{"formula": "ferroelectric o-phase (Pca21) Hf0.5Zr0.5O2 (001) layer between two grounded Ta-terminated TaN (111) contacts", "case": "8 cation planes thick, ordered alloy, rock-salt TaN strained to fit the film, abrupt single-domain model, polarization counted from cubic fluorite, with 1 O removed for each outermost cation at its top interface, polarized toward the top interface, planes counted from the interface that the polarization points away from", "xc": "r2SCAN+rVV10", "remark": "not checked against measurements; an electrode reconstructed", "mean Bader charge per cation in cation plane 7 [e]": 2.63, "mean Bader charge per cation in cation plane 8 [e]": 1.76}
{"formula": "zinc blende GaN with Mg on 16.7% of the cation sites and Ge on 16.7% of the cation sites", "case": "stress-free, one quasi-random Ga32Mg8Ge8N48 cell", "xc": "r2SCAN+rVV10", "remark": "the same calculation in HSE06 missed its lab check", "calculated band gap (counting any defect levels) [eV]": 1.95}
{"formula": "polar orthorhombic (Pca21) Hf0.5Zr0.5O2 with Sr on 6.25% of the cation sites and Nb on 12.5% of the cation sites", "case": "cell and ions relaxed to zero stress, single Hf13Zr13Nb4Sr2O64 SQS cell, single-domain state, 1 along the long axis, 3 along P measured from the fluorite phase", "xc": "HSE", "remark": "not checked against measurements", "stiffness coefficient C11 [GPa]": 257, "stiffness coefficient C22 [GPa]": 364, "stiffness coefficient C33 [GPa]": 376, "stiffness coefficient C23 [GPa]": 121, "stiffness coefficient C13 [GPa]": 72, "stiffness coefficient C12 [GPa]": 96}
{"formula": "polar orthorhombic (Pca21) Hf0.5Zr0.5O2 with Al on 3.12% of the cation sites and H on 1.56% of the anion sites", "case": "stress-free, one quasi-random Zr16Hf15AlO63H cell", "xc": "DFT-LDA", "remark": "not checked against measurements", "lattice constant a [angstrom]": 5.194, "lattice parameter b [angstrom]": 4.984, "c-axis lattice parameter [angstrom]": 4.996}